Li2ZnSnSe4 [Pc] / r2SCAN+rVV10 / modulus of rigidity (G): 16 GPa / tensile modulus: 42 GPa
magnesium gallium selenide (Mg2Ga2Se5) [#164] / TASK / calculated bandgap: 1.56 eV
luzonite-type In0.25Ga0.75P [#215] / DFT (r2SCAN) / D_calc: 4.31 g/cm^3 / formation energy with respect to competing phases: 25 meV/atom / cohesive energy Ec: 3.52 eV atom⁻¹
calcium bismuth oxide (Ca2Bi10O17) [#1] / hybrid DFT (HSE06) / calculated direct band gap: 3.51 eV / calculated band gap with SOC: 3.26 eV
ZrTaSi [I4/mmm] / DFT (r2SCAN) / average volume per atom: 18.1 Å^3/atom
Al2Ge4O11 [#2] / Boltzmann equation in r2SCAN+rVV10 / wave-like tunneling fraction of the lattice thermal conductivity at 300 K from the Boltzmann transport equation with r2SCAN: 7.00 % / r2SCAN Boltzmann-transport lattice thermal conductivity anisotropy (highest/lowest direction) at 300 K: 4.35 / lattice thermal conductivity along the least conductive direction at 300 K (BTE, r2SCAN): 2.46 W/(m·K) / mean fractional phonon linewidth at T = 300 K from r²SCAN Boltzmann transport calculations: 2.00 % / mean phonon thermal conductivity κph at 300 K calculated using r2SCAN with van der Waals corrections: 6.51 W/(m·K)
AlGeTe [#166] / HSE06+D3 / HSE06-BTE average κ_lat at 300 K with no isotope scattering: 20.18 W/(m·K)
Y3GaS6 [Cmc21], temperature: 900, carriers: electrons, doping: 19 / DFT (r2SCAN) / AMSET electron mobility along the second-best axis at 900 K: 3 cm²/Vs / relative contribution of polar optical phonons to electron scattering in the pure crystal at 900 K: 97 % / inverse electron lifetime due to polar phonons in the impurity-free crystal at 900 K: 450.2 per ps / electron mobility at n = 10¹⁹ cm⁻³ and 900 K (AMSET): 3 cm²/Vs / electrical conductivity σ calculated with AMSET for 10¹⁹ cm⁻³ electron doping at 900 K: 5 S/cm / (S²σ)_max along the best-performing axis (n-type, T = 900 K, AMSET): 9.4 μW/(cm K²)